DFT results

Compound	System	Method	Remark	Result
GaN	In-vacancy pair (In$_{Ga}$–V$_{Ga}$), charge -2, spin 1/2, about Cs symmetry, nucleus: Ga with 4 N at 1.94 to 1.95 Å, 4.4 Å from the atom with the most spin, mean of 2 alike	PBEsol on HSE06 geometries	-	quadrupole coupling eQVzz/h of ⁶⁹Ga 2.76 MHz; net spin on the atom (in its Voronoi cell) 0.001 electrons
β-Ga$_{2}$O$_{3}$	Ge-Zn pair (Ge$_{Ga}$–Zn$_{Ga}$), charge +1, spin 1/2, on the Ga site with 4 O at a mean 1.84 Å and the Ga site with 4 O at a mean 1.84 Å, about C1 symmetry, nucleus: Ga with 4 O at 1.82 to 1.87 Å, 3.23 Å from the atom with the most spin	HSE	the sign means little, as η is near 1	quadrupole coupling eQVzz/h of ⁶⁹Ga 19.2 MHz; field-gradient asymmetry η 0.94